Calculated properties

tetragonal spinel lithium zinc niobate, at 300 K; r2SCAN; frequency at 50% cumulative lattice thermal conductivity 51 cm⁻¹; frequency at 90% cumulative lattice thermal conductivity 96 cm⁻¹
TeSe2 (P-3m1), negative charge carriers (e⁻); r2SCAN + spin-orbit coupling (remark: The undoped crystal's own electrons and holes change the coefficient by 10 μV/K or more up to 10¹⁸ per cm³ at 300 K, up to 10¹⁹ at 600 K and up to 10²⁰ at 900 K, and the second set's often at heavier doping and lower temperature too. Those values, of which some even have their sign reversed, hang on the gap, and on giving electrons and holes the same relaxation time. r2SCAN usually makes a gap too narrow. HSE06 gives these bands a gap of 0.15 eV); peak τ-scaled power factor σS²/τ at 300 K 6.0 ×10¹⁰ W/(m K² s); peak τ-scaled power factor σS²/τ at 600 K 19 ×10¹⁰ W/(m K² s); peak τ-scaled power factor σS²/τ at 900 K 35 ×10¹⁰ W/(m K² s)
Y3ScO6 (yttrium scandium oxide) (Ia-3), hole carriers; r2SCAN + spin-orbit coupling (remark: The holes are so heavy that they may hop rather than move in bands, which the calculation assumes); peak τ-scaled power factor σS²/τ at 300 K 13 ×10¹⁰ W/(m K² s); peak τ-scaled power factor σS²/τ at 600 K 15 ×10¹⁰ W/(m K² s); peak τ-scaled power factor σS²/τ at 900 K 16 ×10¹⁰ W/(m K² s)
TaSb3S8 (R-3m), at 300 K; r2SCAN+rVV10; frequency at 50% cumulative lattice thermal conductivity 34 cm⁻¹; frequency at 90% cumulative lattice thermal conductivity 96 cm⁻¹
dinickel germanide (Pnma), at 300 K; r2SCAN (remark: metallic, and in good metals electrons carry most of the heat; the lattice part leaves out scattering by electrons, so may be too high); electronic heat conductivity λ_e at 300 K by the Wiedemann–Franz–Lorenz law 33 W/m·K; single-grain lattice thermal conductivity κ_l (a axis, 100 nm grain) 1.8 W/m·K; intragrain lattice thermal conductivity along b for a grain size of 100 nm 2.4 W/m·K; c-axis κ_ph within one 100 nm crystallite 2.2 W/m·K
CaIr2P2 (P3221); r2SCAN; average on-site harmonic force constant for calcium 67 N/m; average on-site harmonic force constant for iridium 271 N/m; average on-site harmonic force constant for phosphorus 269 N/m
SrZnAs2O7 (P2_1/c), negative charge carriers (e⁻); r2SCAN + spin-orbit coupling; peak τ-scaled power factor σS²/τ at 300 K 2.7 ×10¹⁰ W/(m K² s); peak τ-scaled power factor σS²/τ at 600 K 7.7 ×10¹⁰ W/(m K² s); peak τ-scaled power factor σS²/τ at 900 K 14 ×10¹⁰ W/(m K² s)
soddyite (U2SiO8·2H2O); r2SCAN; average on-site harmonic force constant for uranium 754 N/m; average on-site harmonic force constant for hydrogen 273 N/m; average on-site harmonic force constant for silicon 688 N/m; average on-site harmonic force constant for oxygen 328 N/m
double perovskite Ca2InSbO6, hole carriers; r2SCAN + spin-orbit coupling (remark: The holes are so heavy that they may hop rather than move in bands, which the calculation assumes); S (900 K, doping 1e+18 cm⁻³) 862 μV/K; S (900 K, doping 1e+19 cm⁻³) 663 μV/K; S (900 K, doping 1e+20 cm⁻³) 465 μV/K; S (900 K, doping 1e+21 cm⁻³) 268 μV/K
Sc2O2(SeO3) (P21/c); r2SCAN; dω_max/dP 5.5 cm-1/GPa; mode Grüneisen parameter of the highest-frequency phonon 0.57; minimum of −∂ln ω_i/∂ln V over modes with ω_i ≥ 50 cm-1 -1.5; B 91 GPa
Sr2Pt(OH)8 (P2_1/c); r2SCAN; Fröhlich polaron constant α of conduction electrons 7.13; hole Fröhlich coupling constant 11.5; average LO phonon energy 48 meV
AsPO4 (Pnma), negative charge carriers (e⁻); r2SCAN + spin-orbit coupling; peak τ-scaled power factor σS²/τ at 300 K 17 ×10¹⁰ W/(m K² s); peak τ-scaled power factor σS²/τ at 600 K 36 ×10¹⁰ W/(m K² s); peak τ-scaled power factor σS²/τ at 900 K 45 ×10¹⁰ W/(m K² s)